crystal; case; theory; remark; lowest segregation energy, referenced to a substitutional site in bulk NiAl (negative values favour segregation) [eV]
NiAl (CsCl prototype), Σ3 (111)[1-10] symmetric tilt grain boundary, Mn on Al site; one segregated atom for every 0.57 nm² of boundary; RPBE; not checked against measurements; -0.06